Calculated properties

HSE06 run on zirconium silicon sulfide (ZrSiS) (space group P4/nmm, no. 129) finished: computed HOMO-LUMO gap = 0.000 eV
PBE+D3 run on low cristobalite (silicon(IV) oxide), (0 0 1)-oriented surface, thickness t = 12.0 Å finished: electron affinity χ = 4.0 eV [experiment: SiO2 (phase not stated): electron affinity = 0.9 eV]
PBE run on Pt₂Pd₃, (100) film, around 8 Å thick, {211} surface in the parent cubic setting, substitutional Zn on the outermost Pd sites finished: average distance from each atom to its closest neighbor = 2.643 Å, thickness d from the bottommost to the topmost atom = 6.806 Å, distance from a substituent to the closest unsubstituted atom of the slab = 2.597 Å
PBE run on Sr₂SnS₄ (space group Ama2, no. 40), neutral Sr monovacancy (VSr) (6-fold site), 28-atom simulation cell finished: computed largest energy gap near the Fermi level = 1.892 eV, computed HOMO-LUMO gap = 0.210 eV
WC run on HfZrO4 (space group I41/a), neutral O vacancy, 24-atom cell finished: computed largest energy gap near the Fermi level = 2.501 eV, computed HOMO-LUMO gap = 0.929 eV
r²SCAN run on Sn5Ge11 (space group Pm) finished: cell length a = 7.299 Å, b-axis lattice constant = 4.213 Å, c-axis length = 13.83 Å, ρ = 5.438 g/cm³, average distance from each atom to its closest neighbor = 2.520 Å, lattice parameter β (conventional cell) = 90.05 deg
PBEsol run on GeSiO₄ (space group Cmmm, no. 65), neutral Si monovacancy (VSi), 24 atoms per supercell, pure elements as reference (remark: doubtful: it includes the strain energy of another functional's geometry) finished: formation enthalpy = 13.8 eV
PET-OMat-S (machine-learned potential) run on Li₂MnCoAs₂(0 0 1) slab (space group P4̄m2, no. 115), thickness t = 6.2 Å finished: surface energy γ = 0.3 J/m²
HSE06 run on spinel ZnGa2O4 (space group Fd-3m) finished: computed largest energy gap near the Fermi level = 4.350 eV, computed HOMO-LUMO gap = 4.350 eV
PBEsol run on Ru2Al3 (space group I4/mmm), (001) surface, 21.4 Å film finished: surface energy γ = 1.4 J/m²
PBEsol run on caesium aluminate (CsAlO₂) (space group I4₁/amd, no. 141), Hg-for-Al substitution (HgAl), (001)-oriented, in-plane biaxial strain of -1%, 1 of 8 sites doped finished: average nearest-neighbor distance at the 4-coordinate dopant site = 2.173 Å, relative variation of the volume per atom = 3.290 %
rev-vdW-DF2 run on Mg2CdSnO4 (space group Pm), Ga substituting for Mg (site 1 of 2), 1 in 8 finished: substitution energy = 2.6 eV
PBE run on TaNb4N5 (space group P-6m2), C substituting for N (site 1 of 3), 1 in 20 (remark: doubtful: it includes the strain energy of another functional's geometry) finished: substitution energy = 1.6 eV
MACE-MPA-0 (machine-learned potential) run on SrCaPBr (space group P4/mmm), neutral Br interstitial, 32-atom cell, from the pure elements finished: formation enthalpy = -0.6 eV
PBE run on PdNiGe2 (space group Pmn21), (100) surface, 7.1 Å film finished: surface energy γ = 1.2 J/m²
r²SCAN run on YSc₂In₂N₅(1 0 0) slab (space group C2/m, no. 12), thickness t = 14.0 Å finished: vacuum work function = 5.0 eV
PBEsol run on corundum-type diindium trioxide(101̄1) slab, thickness t = 9.2 Å finished: computed bandgap = 0.9 eV [experiment: bulk In2O3 (corundum (α), R-3c): optical gap = 3.7 eV]
rev-vdW-DF2 run on NbPt2Se6 (space group P-3m1), Bi substituting for Pt, 25% Bi finished: near-Fermi-level density of states (DOS, window half-width ≈ 0.4 eV) = 0.445 states/eV per atom
PBEsol run on rutile-type tungsten(IV) oxide finished: cell length a = 4.955 Å, c-axis length = 2.670 Å, ρ = 10.94 g/cm³, average distance from each atom to its closest neighbor = 1.964 Å, minimum distance between any two atoms = 1.964 Å [experiment: WO2 (δ, P21/c): density = 10.82 g/cm³ (theoretical (X-ray) density)]
r²SCAN run on Zr₃TiN₄ (space group Pm3̄m, no. 221), neutral N monovacancy (VN) (next to 2 Ti and 4 Zr), 32-atom simulation cell finished: mean radial displacement of the defect's first coordination shell (positive outward) = 0.052 Å, maximum change in position of a host atom = 0.100 Å
PET-OMat-S (machine-learned potential) run on ZrSnS₂Se₂ (space group P2/m, no. 10) (remark: doubtful: it includes the strain energy of another functional's geometry) finished: formation energy per atom = -0.8 eV per atom
r²SCAN run on Ti₆BSi₂ (space group P6̄2m, no. 189) finished: computed bandgap = 0.0 eV
PBE run on Zn₄Te₃Se (space group P4̄3m, no. 215) finished: effective mass of electrons = 0.08 m0
LDA run on WMo₃Te₆S₂ (space group Pm, no. 6) finished: hole effective mass (harmonic mean over directions) = 1.778 m0
PBE run on hexagonal lanthanum trichloride, S-for-Cl substitution (SCl), 1 of 18 replaced finished: net spin magnetic moment per cell = 0.999 μB, largest single-site spin moment (m_max) = 0.480 μB
PBE run on CuGaTi₂O₆ (space group R3, no. 146), In-for-Ga substitution (InGa), 1 of 4 replaced finished: substitution energy = 0.6 eV
PBE run on zinc blende boron monophosphide(1 1 0) slab (space group F4̄3m, no. 216), thickness t = 8.0 Å finished: ionization potential (IP) = 5.7 eV
MACE-MPA-0 (machine-learned potential) run on Ga₂PSb (space group Pm, no. 6) finished: volume = 25 Å³/atom
MACE-MPA-0 (machine-learned potential) run on 1T-PtSe2 (space group P-3m1) (remark: doubtful: it includes the strain energy of another functional's geometry) finished: formation energy per atom = -0.3 eV per atom
r²SCAN run on Zr₂NbCN₂ (space group Cm, no. 8) (remark: doubtful: it includes the strain energy of another functional's geometry) finished: formation energy per atom = -1.1 eV per atom
PBE+D3(BJ) run on HfTiS2Se2 (space group P2/m), sheet, 1 layer finished: average distance from each atom to its closest neighbor = 2.504 Å, thickness d from the bottommost to the topmost atom = 3.277 Å, cell length a = 3.547 Å, b-axis lattice constant = 6.161 Å
r²SCAN run on Sn₂GeSi (space group P3m1, no. 156), neutral Ge monovacancy (VGe) (next to 4 Si), 32 atoms per supercell, pure elements as reference finished: formation enthalpy = 2.0 eV